Simulation summary

monoclinic Cs3NaNp2Se6 in C2/m by r2SCAN+rVV10 -> ΔE to next VB (same spin) 0.02 eV
rhombohedral Cl6In2KNp in R3 by r2SCAN+rVV10 -> ΔE to next VB (same spin) 0.12 eV, energy distance to the opposite-spin VBM 1.31 eV
tetragonal F2Fr in I4/mmm by r2SCAN -> ΔE to next VB (same spin) 0.00 eV
AgSeO4 in P-1 by r2SCAN -> ΔE to next VB (same spin) 0.14 eV
cubic Ho2O7Ru2 in Fd-3m by r2SCAN -> ΔE to next VB (same spin) 0.00 eV
trigonal O6PtRu2 in P-3m1 by r2SCAN -> ΔE to next VB (same spin) 0.03 eV
monoclinic Ba2Na3O6U in C2/m by r2SCAN+U -> ΔE to next VB (same spin) 1.35 eV, energy distance to the opposite-spin VBM 1.33 eV
monoclinic Co2PdRb2S4 in C2/m by r2SCAN -> ΔE to next VB (same spin) 0.17 eV
trigonal Cl2HgV in P-3m1 by r2SCAN+U+rVV10 -> ΔE to next VB (same spin) 0.21 eV
monoclinic CeKS4Si in P2_1 by r2SCAN+rVV10 -> ΔE to next VB (same spin) 0.00 eV, energy distance to the opposite-spin VBM 1.49 eV
monoclinic MnO9V3 in C2/c by r2SCAN+U -> ΔE to next VB (same spin) 0.27 eV
monoclinic Na2NpS6Y2 in C2/m by r2SCAN+rVV10 -> ΔE to next VB (same spin) 0.00 eV